Crystal; Method; Remark; Result
gas-phase dissociative electron attachment e⁻ + ZnEt(NHtBu) → ZnEt⁻ + NHtBu; r2SCAN-D4//ωB97X-D3(BJ); not checked against measurements; 0 K thermochemical threshold energy 2.43 eV
the reaction MoOI2* → MoI2* + O* on Si-terminated Mo3Si(110); harmonic transition-state theory on r2SCAN+rVV10//rev-vdW-DF2; "the same calculation in rev-vdW-DF2 missed its lab check on barriers; the saddle has no imaginary mode on a rigid slab"; "log₁₀ of the forward rate constant k_f (s⁻¹) at 200 °C 2.9; log₁₀ of the forward rate constant k_f (s⁻¹) at 300 °C 4.6; log₁₀ of the forward rate constant k_f (s⁻¹) at 400 °C 5.7; log10 k_b (s⁻¹ per site, unit coverages) at 300 °C 7.2"